Simulation summary

## Li8TeSe3O16 (P2), neutral Li vacancy (site 2 of 5), 28-atom cell
hybrid DFT (HSE06) results
computed largest Eg near the Fermi energy: 1.906 eV
computed energy gap between occupied and unoccupied states: 1.906 eV
total spin moment ms of the cell: 1 μ_B
maximum spin magnetic moment on a single atom: 0.678 μ_B

## ordered SnTe0.25S1.75, neutral sulfur vacancy (site 3 of 3) in a sheet, 36-atom simulation cell
SCAN+rVV10 results
computed largest Eg near the Fermi energy: 1.125 eV
computed energy gap between occupied and unoccupied states: 0.000 eV

## pyrite-type PdN2 (Pa-3, no. 205)
hybrid DFT (HSE06) results
remark: doubtful: the k-points may have missed a band edge, or a crossing of bands
computed largest Eg near the Fermi energy: 0.901 eV
computed energy gap between occupied and unoccupied states: 0.901 eV

## magnesium zinc sulfide Mg2ZnS3 (Cc, no. 9), bismuth dopant on a magnesium site (site 2 of 2), substitution level 1/12
DD-PBE0 results
computed largest Eg near the Fermi energy: 1.803 eV
computed energy gap between occupied and unoccupied states: 1.803 eV
total spin moment ms of the cell: 1 μ_B
maximum spin magnetic moment on a single atom: 0.305 μ_B

## Ba3TiSn2O9 (P-3m1)
DFT (PBEsol) results
computed largest Eg near the Fermi energy: 2.619 eV
computed energy gap between occupied and unoccupied states: 2.619 eV

## beryllium mercury zinc sulfide BeHgZnS3 (Imm2, no. 44), antimony dopant on a sulfur site (next to 2 Be), substitution level 1/15
PBEsol0 results
remark: doubtful
computed largest Eg near the Fermi energy: 1.373 eV

## BaH2O7Br2 (C2/c), I substituting for Br, 1 in 4
HISS results
computed largest Eg near the Fermi energy: 6.668 eV
computed energy gap between occupied and unoccupied states: 6.668 eV

## lanthanum yttrium scandium oxide La2Y2Sc2O9 (Cm, no. 8), neutral oxygen vacancy (site 6 of 9), 30-atom simulation cell
DFT (PBEsol) results
computed largest Eg near the Fermi energy: 2.554 eV
computed energy gap between occupied and unoccupied states: 0.832 eV

## Gd2Ti2O7 (Fd-3m), Y substituting for Gd, 1 in 8
hybrid DFT (HSE06) results
computed largest Eg near the Fermi energy: 4.468 eV
computed energy gap between occupied and unoccupied states: 4.468 eV
total spin moment ms of the cell: 49 μ_B
maximum spin magnetic moment on a single atom: 6.911 μ_B
lab value: undoped Gd2Ti2O7 (cubic pyrochlore, Fd-3m): band gap 3.5 eV

## ordered Cd0.6Zn0.4S0.6Se0.4 (Imm2, no. 44), neutral cadmium vacancy (next to 2 S and 2 Se), 30-atom simulation cell
DFT (r2SCAN) results
computed largest Eg near the Fermi energy: 1.329 eV
computed energy gap between occupied and unoccupied states: 1.329 eV

## intermetallic Rb3K2AuBi2 (R-3m, no. 166), neutral rubidium antisite on the gold site, 32-atom simulation cell
M06-SX results
computed largest Eg near the Fermi energy: 0.599 eV
computed energy gap between occupied and unoccupied states: 0.599 eV

## rhombohedral GaLaO3, iridium dopant on a gallium site, substitution level 1/8
AM05 results
computed largest Eg near the Fermi energy: 2.267 eV
computed energy gap between occupied and unoccupied states: 2.267 eV
lab value: undoped GaLaO3 (orthorhombic perovskite, Pnma): band gap 4.4 eV

## Al5GaP5As (P3m1, no. 156), silicon dopant on an aluminum site (site 4 of 5), substitution level 1/20
DFT (LDA) results
computed largest Eg near the Fermi energy: 0.865 eV
computed energy gap between occupied and unoccupied states: 0.000 eV

## Cd7SSe2Te4 (Cm), neutral Cd vacancy (site 4 of 7), 28-atom cell
hybrid DFT (HSE06) results
remark: doubtful: the moment doesn't fit the electron count, so bands are partly filled on this k-mesh
computed largest Eg near the Fermi energy: 1.233 eV
computed energy gap between occupied and unoccupied states: 0.000 eV
total spin moment ms of the cell: 1.5 μ_B
maximum spin magnetic moment on a single atom: 0.421 μ_B

## cesium sodium vanadium oxide Cs2NaVO4 (P21/m, no. 11), neutral cesium antisite on the sodium site, 32-atom simulation cell
hybrid DFT (HSE06) results
computed largest Eg near the Fermi energy: 5.550 eV
computed energy gap between occupied and unoccupied states: 5.550 eV

## In5Cu10B5As2S18 (P1, no. 1), dopants far apart
DFT (r2SCAN) results
computed largest Eg near the Fermi energy: 1.344 eV
computed energy gap between occupied and unoccupied states: 0.000 eV

## chalcopyrite GaAgTe2, rhenium dopant on a gallium site, substitution level 1/8
DFT (r2SCAN) results
computed largest Eg near the Fermi energy: 0.376 eV
computed energy gap between occupied and unoccupied states: 0.376 eV
lab value: undoped GaAgTe2 (chalcopyrite, I-42d): band gap 1.31 eV (300 K, direct)

## lead cadmium tin telluride Pb2CdSnTe4 (R3m, no. 160)
hybrid DFT (HSE06) results
computed largest Eg near the Fermi energy: 0.558 eV
computed energy gap between occupied and unoccupied states: 0.558 eV

## MnSr2AsO6 (I4/m, no. 87), bromine dopant on an oxygen site (site 1 of 2), substitution level 1/24
hybrid DFT (HSE06) results
computed largest Eg near the Fermi energy: 0.424 eV
computed energy gap between occupied and unoccupied states: 0.000 eV
total spin moment ms of the cell: 17 μ_B
maximum spin magnetic moment on a single atom: 3.996 μ_B

## Bi2OS2, nanosheet
HISS results
computed largest Eg near the Fermi energy: 3.084 eV
computed energy gap between occupied and unoccupied states: 3.084 eV

## beryllium copper tin telluride BeCu2SnTe4 (I-4, no. 82), sulfur dopant on a tellurium site, substitution level 1/16
GW (G0W0@r2SCAN) results
computed largest Eg near the Fermi energy: 0.447 eV
computed energy gap between occupied and unoccupied states: 0.447 eV

## Cd5S2Se3 (I-4m2), neutral Cd interstitial, 30-atom cell
hybrid DFT (HSE06) results
computed largest Eg near the Fermi energy: 0.700 eV
computed energy gap between occupied and unoccupied states: 0.000 eV

## ordered In0.25Al0.75Sb (I-42m, no. 121), neutral lithium at an interstitial site, 32-atom simulation cell
DFT (PBEsol) results
computed largest Eg near the Fermi energy: 0.916 eV
computed energy gap between occupied and unoccupied states: 0.000 eV

## NaPdPS4 (Fmmm), neutral P-on-S antisite, 28-atom cell
B1WC results
computed largest Eg near the Fermi energy: 1.375 eV
computed energy gap between occupied and unoccupied states: 1.375 eV
total spin moment ms of the cell: 1 μ_B
maximum spin magnetic moment on a single atom: 0.294 μ_B

## In3Al4As7 (Cm), neutral H interstitial, 42-atom cell
DFT (PBEsol) results
computed largest Eg near the Fermi energy: 0.664 eV
computed energy gap between occupied and unoccupied states: 0.000 eV

## barium tantalum oxide BaTa6O16 (Amm2, no. 38), phosphorus dopant on an oxygen site (site 10 of 10), with 3.12% phosphorus
hybrid DFT (HSE06) results
computed largest Eg near the Fermi energy: 1.993 eV
computed energy gap between occupied and unoccupied states: 1.993 eV
total spin moment ms of the cell: 1 μ_B
maximum spin magnetic moment on a single atom: 0.554 μ_B

## In2ZnSSe3 (P1, no. 1), neutral sulfur vacancy, 35-atom simulation cell
DFT (PBEsol) results
computed largest Eg near the Fermi energy: 1.309 eV
computed energy gap between occupied and unoccupied states: 1.309 eV

## Zn4S2SeTe (P3m1), neutral Se interstitial, 32-atom cell
M06-2X results
computed largest Eg near the Fermi energy: 4.265 eV
computed energy gap between occupied and unoccupied states: 4.265 eV

## β-Y2Si2O7 (C2/m)
hybrid DFT (HSE06) results
computed largest Eg near the Fermi energy: 6.624 eV
computed energy gap between occupied and unoccupied states: 6.624 eV

## FrBe2BO3F2 (R32), Br substituting for O, 1 in 12
hybrid DFT (HSE06) results
computed largest Eg near the Fermi energy: 6.579 eV
computed energy gap between occupied and unoccupied states: 0.000 eV

## Bi2MnMgS4Cl2 (C2/m, no. 12)
DFT (r2SCAN) results
remark: not the ground state
computed largest Eg near the Fermi energy: 1.580 eV
computed energy gap between occupied and unoccupied states: 1.580 eV

## Al3Ga3As4Sb2 (P3m1, no. 156), neutral arsenic antisite on the antimony site (next to 3 Al and 1 Ga), 48-atom simulation cell
hybrid DFT (HSE06) results
computed largest Eg near the Fermi energy: 0.575 eV
computed energy gap between occupied and unoccupied states: 0.575 eV